Calculated properties

GGA-PBE predicts that Cd1 Pb1 S2 in #160 (with the lattice vectors of CdHgS2) has a computed bandgap of 0.76 eV.